DFT results

Gd$_2$OSe$_2$ in No. 62 by DFT (r2SCAN) => formation enthalpy -2.74 eV per atom
ZnIn$_2$SnP$_4$ in No. 121 by r²SCANh => calculated E$_g$ (direct) 1.60 eV, bandgap calculated with spin–orbit coupling (SOC) 1.57 eV, crystallographic density D$_x$ 4.64 g/cm³, signed distance to the hull of all other phases (positive above) 8 meV per atom
Cu$_2$SiS$_3$ in No. 36, temperature: 300, grain: 30 by r²SCAN+rVV10 => r2SCAN Boltzmann-transport lattice thermal conductivity κ$_l$ along the best-conducting direction at 300 K 6.93 W/m·K, average lattice thermal conductivity κ$_L$ at 300 K without isotope scattering (Boltzmann transport equation, r2SCAN) 6.52 W/m·K, τ$_{4ph}$⁻¹/τ$_{tot}$⁻¹ for heat-carrying modes (r2SCAN-BTE, T = 300 K) 14.0 %, phonon MFP at 50% of cumulative κ$_L$ at 300 K from the Boltzmann transport equation with r2SCAN 198.4 nm, lattice thermal conductivity along the a axis at 300 K from the Boltzmann transport equation with r2SCAN 6.25 W/m·K, BTE-calculated b-direction phonon thermal conductivity κ$_{ph}$ at 300 K in r2SCAN 6.28 W/m·K; vs measured: thermal conductivity 2.3 W/(m K) (high-temperature form, 300 K)
stannite Cu$_2$ZnSiTe$_4$ in No. 121 by DFT (r2SCAN) => lattice thermal conductivity along the a axis at 300 K from the Boltzmann transport equation with r2SCAN 9.25 W/m·K, BTE-calculated b-direction phonon thermal conductivity κ$_{ph}$ at 300 K in r2SCAN 9.25 W/m·K, c-axis κ$_{lat}$ at 300 K from first-principles Boltzmann transport (r²SCAN) 7.32 W/m·K, phonon MFP at 50% of cumulative κ$_L$ at 300 K from the Boltzmann transport equation with r2SCAN 143.9 nm, average lattice thermal conductivity κ$_L$ at 300 K without isotope scattering (Boltzmann transport equation, r2SCAN) 8.83 W/m·K, τ$_{4ph}$⁻¹/τ$_{tot}$⁻¹ for heat-carrying modes (r2SCAN-BTE, T = 300 K) 15.0 %